Calculated properties

Compound, Space group, Case, Theory, Result
C₄CoLa₃ (310) surface, C2/m, no spin, r²SCAN+rVV10, work function 2.74 eV
Cu3PaSe4, P-43m, -, HSE06 hybrid DFT, calculated band gap 1.27 eV
ordered Ge₀.₀₆₂₅Si₀.₉₃₇₅C, Pm, -, r²SCAN+rVV10, formation energy -0.28 eV per atom
K₂PdS₁₂Si₅, P4/nbm, phosphorus-on-sulfur substitution, "the study of a defect (r²SCAN, along one configuration coordinate)", defect's Huang-Rhys factor 6.1